Simulation summary

We ran OFR2 on Nb3IrPt2 [P4/mmm] and found that its ΔE_f is -0.6 eV atom⁻¹.
When Si₂Te [Cmcm] (at 4 GPa) is calculated with r2SCAN+rVV10, the density of electronic states g(E) within roughly 0.2 eV on either side of the Fermi level is 0.154 states/eV per atom.
We ran TPSS on Ti3Nb3W2Al4 [I4/mmm] and found that its volume per atom is 16 Å3/atom.
When NiTl₂Br₅ [I4mm] is calculated with SevenNet-l3i5 (machine-learned potential) (remark: doubtful: it relaxed to a cell whose proportions differ from the given one's by over 8%), the volume per atom is 34 Å3/atom.
When AlCuIrHf [F4̄3m] is calculated with DFT-PBEsol, the Debye temperature from elastic constants is 244.8 K.
We ran DFT-r2SCAN on ThTeF₂ [Pmmn] (-2.4% uniaxial strain along [001], other dimensions held) (remark: without LO-TO splitting) and found that its highest optical phonon frequency at Γ is 392 1/cm.
When niobium diboride (NbB₂) [I4₁/amd] is calculated with LAK, the ΔE_f is -0.7 eV atom⁻¹. In the lab, NbB2 (P6/mmm) shows a formation enthalpy of -251 kJ/mol (298 K).
When ordered Cs₀.₅Rb₀.₅HI₂ [I422] is calculated with vdW-DF-cx, the theoretical band gap is 4.1 eV.